{"formula": "intermediate in the aqueous cleavage of the Si-O bond of Si(OH)3-OH by HCl", "case": "3 further explicit waters, etchant at 1 mol/L, its parts already together, associative path; at this point: adduct", "xc": "B3LYP-D4/C-PCM", "d(Si–O) for the bond to the leaving group [Å]": 1.803, "new Si–Cl bond length [Å]": 2.412, "∠(new bond, bond to LG) [°]": 179}
{"formula": "the first intermediate in the aqueous cleavage of the Si-O bond of Si(OSiH3)2F-OSiH3 (a cluster model of SiO2) by NH3", "case": "3 further explicit waters, etchant at 1 mol/L, associative path; at this point: adduct", "xc": "B3LYP-D4/C-PCM", "d(Si–O) for the bond to the leaving group [Å]": 1.654, "new Si–N bond length [Å]": 1.928, "∠(new bond, bond to LG) [°]": 89}
{"formula": "the second transition state in the aqueous cleavage of the Si-O bond of Si(OSiH3)2Cl-OSiH3 (a cluster model of SiO2) by F⁻", "case": "3 further explicit waters, etchant at 1 mol/L, associative path; at this point: Si-O breaks", "xc": "B3LYP-D4/C-PCM", "d(Si–O) for the bond to the leaving group [Å]": 2.696, "magnitude of the unstable-mode frequency [cm⁻¹]": 81}
{"formula": "second transition state in the aqueous cleavage of the Si-O bond of Si(CH3)2(OH)-OSiH3 (a cluster model of a low-k organosilicate) by water (helped by H3PO4)", "case": "3 further explicit waters, etchant at 1 mol/L, associative path; at this point: Si-O breaks and H transfer", "xc": "B3LYP-D4/C-PCM", "d(Si–O) for the bond to the leaving group [Å]": 2.237, "magnitude of the unstable-mode frequency [cm⁻¹]": 61}
{"formula": "second transition state in the aqueous cleavage of the Si-O bond of SiF3-OSi(CH3)3 (a cluster model of a silylated oxide or low-k film) by acid hydrolysis with H3O⁺", "case": "3 further explicit waters, etchant at 1 mol/L, associative path; at this point: H transfer", "xc": "B3LYP-D4/C-PCM", "d(Si–O) for the bond to the leaving group [Å]": 1.646, "magnitude of the unstable-mode frequency [cm⁻¹]": 63}
{"formula": "first intermediate in the aqueous cleavage of the Si-O bond of Si(OH)F2-OSiH3 (a cluster model of SiO2) by F⁻", "case": "2 further explicit waters, etchant at 1 mol/L, associative path; at this point: adduct", "xc": "B3LYP-D4/C-PCM", "d(Si–O) for the bond to the leaving group [Å]": 1.670}
{"formula": "transition state of the gas-phase ligand exchange Cu(acac)2 + SiH3N(CH3)2 → Cu(N(CH3)2)(acac) + SiH3OC(CH3)(CHC(CH3)(O))", "case": "doublet path; acac: acetylacetonate", "xc": "ωB97X-D3(BJ)", "Si···O separation in the nascent bond [Å]": 1.68, "MBO of the forming Si–O bond": 0.94}
{"formula": "first transition state of Si-O bond breaking in the wet etching of SiO₂ by aqueous H₂PO₄⁻ (cluster model Si(OSiH₃)₂F-OSiH₃)", "case": "3 further explicit waters, etchant at 1 mol/L, associative path; at this point: Si-O forms", "xc": "B3LYP-D4/C-PCM", "d(Si–O) for the bond to the leaving group [Å]": 1.620, "magnitude of the unstable-mode frequency [cm⁻¹]": 99, "interatomic distance r(Si-O) for the developing bond [Å]": 2.320, "forming bond–leaving group bond angle [°]": 81}
{"formula": "sixth transition state in the aqueous cleavage of the Si-O bond of Si(NH2)2(OH)-OSiH3 (a cluster model of silicon oxynitride) by water (helped by H3PO4)", "case": "3 further explicit waters, etchant at 1 mol/L, associative path; at this point: Si-O forms", "xc": "B3LYP-D4/C-PCM", "d(Si–O) for the bond to the leaving group [Å]": 1.661, "magnitude of the unstable-mode frequency [cm⁻¹]": 88, "interatomic distance r(Si-O) for the developing bond [Å]": 2.706, "forming bond–leaving group bond angle [°]": 164}
{"formula": "reaction intermediate for cleavage of the Si–O bond in Si(OH)₃-OSiH₃ (SiO₂ cluster model) by NH₃ in aqueous solution", "case": "3 further explicit waters, etchant at 1 mol/L, associative path; at this point: adduct", "xc": "B3LYP-D4/C-PCM", "d(Si–O) for the bond to the leaving group [Å]": 1.727, "new Si–N bond length [Å]": 2.012, "∠(new bond, bond to LG) [°]": 176}
{"formula": "second transition state in the aqueous cleavage of the Si-O bond of Si(OH)3-OCH3 (a cluster model of deposited SiO2) by acid hydrolysis with H3O⁺", "case": "3 further explicit waters, etchant at 1 mol/L, associative path; at this point: Si-O breaks and H transfer", "xc": "B3LYP-D4/C-PCM", "d(Si–O) for the bond to the leaving group [Å]": 2.084, "magnitude of the unstable-mode frequency [cm⁻¹]": 505}
{"formula": "third intermediate in the aqueous cleavage of the Si-O bond of SiF3-OSi(OH)3 (a cluster model of SiO2) by water (helped by H2PO4⁻)", "case": "3 further explicit waters, etchant at 1 mol/L, associative path; at this point: adduct", "xc": "B3LYP-D4/C-PCM", "d(Si–O) for the bond to the leaving group [Å]": 1.906}
{"formula": "first transition state in the aqueous cleavage of the Si-O bond of Si(OH)3-OSi(OH)F2 (a cluster model of SiO2) by acid hydrolysis with H3O⁺", "case": "3 further explicit waters, etchant at 1 mol/L, associative path; at this point: Si-O forms", "xc": "B3LYP-D4/C-PCM", "d(Si–O) for the bond to the leaving group [Å]": 1.681, "magnitude of the unstable-mode frequency [cm⁻¹]": 118, "interatomic distance r(Si-O) for the developing bond [Å]": 2.283, "forming bond–leaving group bond angle [°]": 178}
{"formula": "third transition state in the aqueous cleavage of the Si-O bond of Si(OH)3-OSi(OH)3 (a cluster model of SiO2) by water (helped by H3PO4)", "case": "3 further explicit waters, etchant at 1 mol/L, associative path; at this point: Si-O breaks and 2 H transfers", "xc": "B3LYP-D4/C-PCM", "d(Si–O) for the bond to the leaving group [Å]": 2.071, "magnitude of the unstable-mode frequency [cm⁻¹]": 453}
{"formula": "intermediate in the aqueous cleavage of the Si-O bond of Si(OH)F2-OSiH3 (a cluster model of SiO2) by water (helped by F⁻)", "case": "3 further explicit waters, etchant at 1 mol/L, associative path; at this point: adduct", "xc": "B3LYP-D4/C-PCM", "d(Si–O) for the bond to the leaving group [Å]": 1.688}
{"formula": "first transition state in the aqueous cleavage of the Si-O bond of Si(CH(CH3)2)(OH)2-OSiH3 (a cluster model of a low-k film or a silane's monolayer) by HF", "case": "3 further explicit waters, etchant at 1 mol/L, associative path; at this point: Si-F forms and H transfer", "xc": "B3LYP-D4/C-PCM", "d(Si–O) for the bond to the leaving group [Å]": 1.704, "magnitude of the unstable-mode frequency [cm⁻¹]": 145, "interatomic distance r(Si-F) for the developing bond [Å]": 2.118, "forming bond–leaving group bond angle [°]": 173}
{"formula": "intermediate in the aqueous cleavage of the Si-O bond of Si(OH)3-OH by acid hydrolysis with H3O⁺", "case": "3 further explicit waters, etchant at 1 mol/L, associative path; at this point: adduct", "xc": "B3LYP-D4/C-PCM", "d(Si–O) for the bond to the leaving group [Å]": 1.853}
{"formula": "first intermediate in the aqueous cleavage of the Si-O bond of Si(NH2)3-OSiH3 (a cluster model of silicon oxynitride) by water", "case": "3 further explicit waters, in pure water, associative path; at this point: adduct", "xc": "B3LYP-D4/C-PCM", "d(Si–O) for the bond to the leaving group [Å]": 1.699}
{"formula": "second intermediate in the aqueous cleavage of the Si-O bond of SiF3-OSiH3 (a cluster model of SiO2) by water (helped by NH4⁺)", "case": "3 further explicit waters, etchant at 1 mol/L, associative path; at this point: adduct", "xc": "B3LYP-D4/C-PCM", "d(Si–O) for the bond to the leaving group [Å]": 1.665}
{"formula": "second transition state in the aqueous cleavage of the Si-O bond of Si(OSiH3)3-OH (a cluster model of SiO2) by acetic acid", "case": "3 further explicit waters, etchant at 1 mol/L, associative path; at this point: Si-O breaks", "xc": "B3LYP-D4/C-PCM", "d(Si–O) for the bond to the leaving group [Å]": 2.305, "magnitude of the unstable-mode frequency [cm⁻¹]": 112}
{"formula": "first transition state in the aqueous cleavage of the Si-O bond of Si(OH)3-OB(OH)2 (a cluster model of borosilicate glass) by H3PO4", "case": "3 further explicit waters, etchant at 1 mol/L, associative path; at this point: Si-O forms", "xc": "B3LYP-D4/C-PCM", "d(Si–O) for the bond to the leaving group [Å]": 1.671, "magnitude of the unstable-mode frequency [cm⁻¹]": 146, "interatomic distance r(Si-O) for the developing bond [Å]": 2.275, "forming bond–leaving group bond angle [°]": 178}
{"formula": "the first intermediate in the aqueous cleavage of the Si-O bond of Si(OSiH3)2F-OSiH3 (a cluster model of SiO2) by water (helped by F⁻)", "case": "3 further explicit waters, etchant at 1 mol/L, associative path; at this point: adduct", "xc": "B3LYP-D4/C-PCM", "d(Si–O) for the bond to the leaving group [Å]": 1.655}
{"formula": "first transition state in the aqueous cleavage of the Si-O bond of Si(OSiH3)(CH3)2-OSiH3 (a cluster model of a low-k organosilicate) by HF2⁻", "case": "3 further explicit waters, etchant at 1 mol/L, associative path; at this point: Si-F forms", "xc": "B3LYP-D4/C-PCM", "d(Si–O) for the bond to the leaving group [Å]": 1.689, "magnitude of the unstable-mode frequency [cm⁻¹]": 112, "interatomic distance r(Si-F) for the developing bond [Å]": 2.264, "forming bond–leaving group bond angle [°]": 80}
{"formula": "fourth transition state in the aqueous cleavage of the Si-O bond of SiF3-OSi(OSiH3)3 (a cluster model of SiO2) by acid hydrolysis with H3O⁺", "case": "3 further explicit waters, etchant at 1 mol/L, associative path; at this point: Si-O breaks", "xc": "B3LYP-D4/C-PCM", "d(Si–O) for the bond to the leaving group [Å]": 2.116, "magnitude of the unstable-mode frequency [cm⁻¹]": 74}
{"formula": "the intermediate in the aqueous cleavage of the Si-O bond of Si(OH)2-O in the ring Si(OH)2O(Si(OH)2O)2 (a cluster model of strained SiO2) by HF", "case": "3 further explicit waters, etchant at 1 mol/L, associative path; at this point: adduct", "xc": "B3LYP-D4/C-PCM", "d(Si–O) for the bond to the leaving group [Å]": 1.732, "new Si–F bond length [Å]": 1.730, "∠(new bond, bond to LG) [°]": 175}
{"formula": "intermediate in the aqueous cleavage of the Si-O bond of Si(OH)F2-OH by OH⁻", "case": "3 further explicit waters, etchant at 1 mol/L, associative path; at this point: adduct", "xc": "B3LYP-D4/C-PCM", "d(Si–O) for the bond to the leaving group [Å]": 1.685}
{"formula": "fourth transition state in the aqueous cleavage of the Si-O bond of Si(OSiH3)F2-OSiH3 (a cluster model of SiO2) by F⁻", "case": "3 further explicit waters, etchant at 1 mol/L, associative path; at this point: Si-O breaks", "xc": "B3LYP-D4/C-PCM", "d(Si–O) for the bond to the leaving group [Å]": 2.487, "magnitude of the unstable-mode frequency [cm⁻¹]": 64}
{"formula": "first intermediate in the aqueous cleavage of the Si-O bond of Si(OH)2F-OSiH3 (a cluster model of SiO2) by HF with H3O⁺", "case": "3 further explicit waters, etchant at 1 mol/L, its parts already together, associative path; at this point: adduct", "xc": "B3LYP-D4/C-PCM", "d(Si–O) for the bond to the leaving group [Å]": 1.652}
{"formula": "first transition state in the aqueous cleavage of the Si-O bond of Si(OSiH3)2(OH)-OSiH3 (a cluster model of SiO2) by HF with HCl", "case": "3 further explicit waters, etchant at 1 mol/L, its parts already together, associative path; at this point: Si-F forms and 3 H transfers", "xc": "B3LYP-D4/C-PCM", "d(Si–O) for the bond to the leaving group [Å]": 1.629, "magnitude of the unstable-mode frequency [cm⁻¹]": 199, "interatomic distance r(Si-F) for the developing bond [Å]": 2.161, "forming bond–leaving group bond angle [°]": 83}
{"formula": "second intermediate in the aqueous cleavage of the Si-O bond of Si(CH3)(OH)2-OSiH3 (a cluster model of a low-k organosilicate) by water (helped by H2SO4)", "case": "3 further explicit waters, etchant at 1 mol/L, its parts already together, associative path; at this point: adduct", "xc": "B3LYP-D4/C-PCM", "d(Si–O) for the bond to the leaving group [Å]": 1.942}
{"formula": "the second intermediate in the aqueous cleavage of the Si-O bond of Si(OH)3-OGa(OH)2(H2O) (a cluster model of a silicate of Ga) by acid hydrolysis with H3O⁺", "case": "3 further explicit waters, etchant at 1 mol/L, associative path; at this point: adduct", "xc": "B3LYP-D4/C-PCM", "d(Si–O) for the bond to the leaving group [Å]": 1.887}
{"formula": "intermediate 1 in the scission of the Si-O bond of SiO₂ (cluster model Si(OH)₂F-OSi(OH)₃) by H₃PO₄ in an aqueous medium", "case": "3 further explicit waters, etchant at 1 mol/L, associative path; at this point: adduct", "xc": "B3LYP-D4/C-PCM", "d(Si–O) for the bond to the leaving group [Å]": 1.660}